First-principles data

- Cu3SbSe4 (I-42m), Hf substituting for Sb, 1 in 4: AM05 (remark: doubtful: it includes the strain energy of another functional's geometry) energy of substitution -2.50 eV
- AlB2-type NbB2 (P6/mmm), Ba substituting for Nb, 1 in 8: mBEEF density of states within about 0.4 eV of the Fermi energy 0.331 states/eV per atom
- OII-hafnium oxide, Fe(Hf), site fraction 1/8: HSE06 calculated highest occupied to lowest unoccupied eigenvalue gap 2.659 eV, total spin moment per cell 4 μ_B, maximum local spin moment 3.187 μ_B
- Al₄CuAg (P3m1), neutral Ag(Al) (site 4 of 4), supercell size: 24 atoms: r²SCAN+D3(BJ) density of states within about 0.4 eV of the Fermi energy 0.304 states/eV per atom
- Cu₂Ba₃O₅, (010)-oriented slab, slab thickness of about 8 Å, indexed in the ordered cell, Ba atoms nearest the surface replaced with Ca: r²SCAN electron affinity 3.36 eV
- Pt₅Rh₆Ta (Cmmm), (010) slab, film 17.4 angstroms in thickness: HSE06 calculated E_gap 0.00 eV
- BiZnFr (P-6m2), (11-20) slab, film 4.7 angstroms in thickness: PBEsol surface energy γ 0.28 J m⁻²
- Al₂PAs (Pmn2₁), (100) slab, film 5.9 angstroms in thickness: LDA electron affinity 4.67 eV
- Cd₂PbSe₃ (C2/c), (010) slab, film 18.5 angstroms in thickness: PBEsol ionization potential (IP) 4.56 eV
- KBrF4 (I4/mcm), Se substituting for F, 1 in 16: evGW0@r²SCAN calculated width of the largest electronic gap close to EF 4.127 eV, calculated highest occupied to lowest unoccupied eigenvalue gap 4.127 eV
- TiNdGe (P4/nmm), (001) slab, film 7.8 angstroms in thickness: PBEsol density of states within about 0.2 eV of the Fermi energy 2.134 states/eV per atom, spin polarization near the Fermi level 56.67 %, maximum local spin moment 3.141 μ_B
- GaTa₂C (R3m), Zn(Ga), 25% Zn-doped: r²SCAN density of states within about 0.4 eV of the Fermi energy 0.291 states/eV per atom